Simulation summary

4H-silicon carbide (P63mc), Ti_Si-Vac_Si, hk configuration on Si sites, total magnetic moment 2 μ_B for q = -2 and 1 μ_B for q = -3 | DD-r2SCAN (remark: such barriers missed their lab check, and real ones can be far lower) | Marcus barrier for electron capture in charge state -2 0.06 eV
α-Al2O3 (R-3c), Tc on Al's site, net spin 1 μB at charge +3 and 2 μB at charge +2 | r2SCAN meta-GGA (remark: one charge would lose its carrier to a band; from an extrapolated curve; such barriers missed their lab check, and real ones can be far lower) | activation barrier for capture of a hole at charge +2, Marcus model 0.31 eV
diamond cubic silicon, Au_Si-Ga_Si, M_tot = 1 μ_B at q = +1, M_tot = 2 μ_B at q = 0 | DD-r2SCAN (remark: the spin is unsure; such barriers missed their lab check, and real ones can be far lower) | activation barrier for capture of a hole at charge 0, Marcus model 0.05 eV